Compound & Symmetry & System & Functional & Remark & γ_surf [J/m²] & observed \\
\hline
AlTaO4 & C2/m & (100) surface, 11.6 Å film & DFT (PBE) & doubtful: it includes the strain energy of another functional's geometry & 1.4 & - \\
ordered In0.4Ga0.6As & R3m & (11-20) slab, slab thickness = 6.2 Å & DFT (PBE) & doubtful: it includes the strain energy of another functional's geometry & 0.5 & - \\
ordered AlP0.5As0.5 & R3m & (11-20) slab, slab thickness = 3.9 Å & PET-OMat-S (machine-learned potential) & - & 0.6 & - \\
hcp technetium & - & (0001) slab, slab thickness = 8.8 Å & DFT (PBEsol) & - & 2.5 & - \\
Fe5Ni & Cmmm & (010) surface, 12.1 Å film & SevenNet-l3i5 (machine-learned potential) & - & 1.9 & - \\
MoSi2-type Au2Al & - & (001) slab, slab thickness = 17.4 Å & r2SCAN meta-GGA & - & 1.4 & - \\
ZrSiTe & P4/nmm & (100) surface, 20.4 Å film & DFT (PBE) & doubtful: it includes the strain energy of another functional's geometry & 1.3 & - \\
rock-salt cadmium monoxide & - & (001) slab, slab thickness = 16.5 Å & PBE+D3(BJ) & doubtful: it includes the strain energy of another functional's geometry & 0.8 & CdO (Fm-3m): mean surface energy 0.5 J/m² (rough surface enthalpy from heat of dissolution of powder, heat of solution calorimetry) \\